First-principles data

Compound; Method; Remark; Lowest optical phonon at the zone centre (negative if imaginary) [cm⁻¹]
full-Heusler SnCo2Sc; HSE; doubtful; 154.5